DFT results

Formula & Space group & System & Theory & Remark & Result \\
\hline
SnCuO2 & P4mm & sheet, 2 layers & PBE+D3(BJ) & doubtful & work function 4.88 eV \\
wurtzite InN & P63mc & (11-20) surface, 9.0 Å film & PBEsol+D3 & - & ionization energy 5.33 eV \\
HfTiCN & P4/mmm & - & PBE & - & lattice constant a 3.135 Å; lattice constant c 4.502 Å \\
NbTiGe$_{4}$ & F222 & - & PBEsol & - & volume 15.7 Å³ per atom \\
Cu$_{3}$InO$_{2}$ (0001) & R-3m & 6.5 Å film & PBE+U+D3(BJ) & - & ionization energy 4.83 eV \\
Ga2PAs & P3m1 & (11-20) surface, 5.9 Å film & PBEsol & - & ionization energy 5.47 eV \\
Sn$_{2}$SSe (1 0 0) & Pmn2$_{1}$ & 8.2 Å film & LDA & - & electron affinity 4.40 eV \\
TaScC$_{2}$ (11-20) & R-3m & 9.5 Å film & PBEsol & - & density of states within about 0.2 eV of the Fermi level 0.285 states/eV per atom \\
Sc$_{2}$InBN$_{4}$ & Cm & - & PBEsol & - & volume 12.3 Å³ per atom \\
HfNbCrN3 & P3m1 & - & MACE-MPA-0 (machine-learned potential) & - & shear modulus (Hill average) 109.9 GPa; Young's modulus (Hill average) 289.9 GPa; elastic constant C11 427.1 GPa; elastic constant C12 209.1 GPa; elastic constant C13 193.1 GPa; elastic constant C33 362.9 GPa \\
GeC & - & neutral carbon-on-germanium antisite in a sheet, 32-atom cell & GFN1-xTB (tight binding) & - & calculated widest gap near the Fermi level 1.705 eV; calculated gap between filled and empty levels 1.705 eV \\
SnGeSTe & Cm & - & PBE & without LO-TO splitting & highest zone-center phonon 194 cm⁻¹ \\
L10 PtPd & - & neutral platinum-on-palladium antisite, 32-atom cell, Pt-rich & optB86b-vdW & doubtful: it includes the strain energy of another functional's geometry & formation energy -0.05 eV \\
PtK$_{2}$C$_{2}$ (11-20) & P-3m1 & 7.6 Å film & PBEsol & - & surface energy 0.43 J/m² \\
TaGe$_{2}$ (0001) & P6$_{2}$22 & 9.0 Å film & PBEsol & - & work function 4.41 eV \\
KO$_{4}$Cl (0 0 1) & Pnma & 10.9 Å film & PBEsol & - & ionization energy 7.43 eV \\
ordered Al$_{0.5}$In$_{0.25}$Ga$_{0.25}$P$_{0.75}$As$_{0.25}$ & Cm, #8 & - & HSE06+D3(BJ) & - & calculated band gap 2.11 eV \\
GaAlN2 & Cm & - & HSE06 & - & calculated widest gap near the Fermi level 4.387 eV; calculated gap between filled and empty levels 4.387 eV \\
W$_{2}$C (0 0 1) & Pbcn & 5.2 Å film & PBEsol & - & surface energy 3.49 J/m² \\
SnGe$_{3}$ & P-4m2 & neutral tin-on-germanium antisite (next to 4 Ge), 32-atom cell, Ge-rich & PBEsol & - & formation energy -0.16 eV \\
cubic K$_{2}$SiF$_{6}$ (1 1 0) & - & 8.6 Å film & PBE & doubtful: it includes the strain energy of another functional's geometry & surface energy 0.35 J/m² \\
RbAsF$_{6}$ (11-20) & R-3 & 11.4 Å film & PBEsol & - & electron affinity 4.20 eV \\
MoWS$_{2}$Se$_{2}$ & Cm & - & r²SCAN & - & hole mass (harmonic mean over directions) 0.731 m_e \\
Nb2Sn2S5Se3 & Cm & - & PET-OMat-S (machine-learned potential) & doubtful: it includes the strain energy of another functional's geometry & formation energy -0.58 eV per atom \\